wz-Al₀.₇₅Sc₀.₂₅N with Hf and compensating vacancies on 12.5% and 4.17% of the cation lattice sites, respectively, zero stress, single Al₂₈Sc₁₂Hf₆N₄₈ SQS, monodomain state by DFT-HSE06 (remark: not checked against measurements) → e33 3.12 C m⁻², e31 -0.63 C m⁻², e15 -0.15 C m⁻², piezoelectric stress constant e31,f of a clamped thin film -2.69 C m⁻²
O(2×1)/Mo(110) with threefold-hollow adsorption at θ_O = 0.5, Si atom (bonded to O and 3 C) of intact adsorbed SiMe3(OMe), adsorbed at an areal density of 0.89/nm² by r²SCAN on r²SCAN+rVV10 geometries (remark: at best metastable, as a reacted form is lower; the hole is probably overscreened in this small cell) → Bader charge on core-ionised Si, counting the hole's positive charge 2.14 e, Bader electrons gained by the adsorbate upon core-hole creation (overestimates the charge transfer) 0.30
wurtzite Al₀.₆₇Sc₀.₃₃N with substitutional Mg on 12.5% of cations, charge-compensated by N vacancies on 4.17% of the N sublattice, unstressed, one Al₂₆Sc₁₆Mg₆N₄₆ SQS, uniform polarity inversion across the flat-layer hexagonal state by DFT-r2SCAN (remark: not checked against measurements) → reaction energy of polarization switching, E_final − E_initial, without dopant rearrangement 14.0 meV per formula unit
low quartz (silica), complex of an Al dopant on a Si site and a C dopant on a Si site, q = -1 by DFT-r2SCAN (remark: such values missed their lab check) → Si 2p BE shift vs. defect-free bulk in the initial-state approximation (single atom 3.8 Å from the defect centre, higher-valued of 2 environments at this distance) -0.52 eV, initial-state ΔBE(O 1s) vs. defect-free crystal (single atom at r = 4.3 Å from defect center) -0.56 eV, initial-state ΔBE(Si 2p) vs. defect-free crystal (single atom at r = 4.4 Å from defect center) -1.18 eV
isolated neutral Sc–Zn diatomic system, μ < 0 if Zn is δ−, lowest-energy electronic solution found by scalar-relativistic r²SCAN → dipole moment at a separation of 1.8 Å -1.20 D, dipole moment at a separation of 2 Å -1.15 D, dipole moment at a separation of 2.2 Å -1.25 D, dipole moment at a separation of 2.4 Å -1.41 D, dipole moment at a separation of 2.6 Å -1.54 D
Si (silicon), substitutional Cu dopant, charge -2, spin 1/2, about Cs symmetry, nucleus: Si with 4 Si at 2.36 to 2.37 Å, 2.37 Å from the atom with the most spin, mean of 2 alike by DD-PBE0 on HSE06 geometries → spin-up minus spin-down electron count in the atom's Voronoi cell 0.029 electrons
corundum (alumina), complex of a C dopant on an O site and a N dopant on an O site, charge -1, atom: N with 3 Al at 1.83 to 1.91 Å and 1 C at 1.85 Å, part of the defect by DFT-r2SCAN → net Bader charge on N in the ground state -1.89 e
the gas-phase reaction SiCl3(CH2CH2CH3) + Si(OSiH3)3 → SiCl2(CH2CH2CH3) + SiCl(OSiH3)3, second reactant: a molecular model of an E′ centre, which is a threefold Si with an unpaired electron; surface modeled: silica by transition-state theory with Eckart tunneling on r²SCAN-D4//ωB97X-D3(BJ) (remark: not checked against measurements) → log10(k∞/cm³ molecule⁻¹ s⁻¹) at 100 °C -23.7, log10(k∞/cm³ molecule⁻¹ s⁻¹) at 200 °C -22.3, log10(k∞/cm³ molecule⁻¹ s⁻¹) at 300 °C -21.3, log10(k∞/cm³ molecule⁻¹ s⁻¹) at 400 °C -20.6
amorphous In-Ga oxide (In:Ga = 3:1), In atom (neighbours O at 2.07, 2.13, 2.15, 2.21, 2.27 and 2.43 Å; nearest metal Ga at 2.94 Å; 4.46 Å from the defect) at an O vacancy holding one H (charge 0; as H on metal; the missing O was bonded to 2 In and 1 Ga; nearest metals In at 2.0 Å, In at 2.1 Å, In at 3.4 Å, In at 3.5 Å and In at 3.7 Å) by HSE06 on r²SCAN geometries (remark: not checked against measurements; a learned potential made the glass; this method's Ga and In couplings were 30 to 70% too small in two measured radicals; the isotropic part lacks core polarization; this form is never the stable one in HSE06) → isotropic hyperfine interaction with the indium-115 nucleus 39.9 MHz, smallest-magnitude principal value of the ¹¹⁵In hyperfine tensor 38.2 MHz, principal value of A(¹¹⁵In) with the second-largest magnitude 38.7 MHz, principal ¹¹⁵In hyperfine coupling constant of greatest magnitude 42.7 MHz
CuAl2 in I4/mcm, Cl migration by the interstitial mechanism by DFT-r2SCAN (remark: not checked against measurements) → diffusion barrier along [001] without ZPE correction 1.15 eV, Em along [001] (with ZPE) 1.13 eV
β-Si3N4(0001) with 6.0 F and 6.0 NH per nm², surface F atom (bonded to Si; level with the surface's top heavy atom; one of 9 alike) by r²SCAN+rVV10 → fluorine–silicon bond length 1.59 Å
heavily Si-doped In₂O₃ (Ia-3) with 3.12% substitution on the In sublattice (9.5×10²⁰ cm⁻³), periodically repeated neutral dopants, site with 6 O neighbors and point symmetry -3, r2SCAN lattice constants of the pristine host, no SOC by HSE06 on r²SCAN geometries (remark: this method missed its lab check; another form is close in energy, and other methods may prefer it) → Fermi level relative to the valence band maximum 3.619 eV, upward shift of the absorption onset energy 1.044 eV, electron optical mass 0.376 mₑ, bare plasma energy 1.87 eV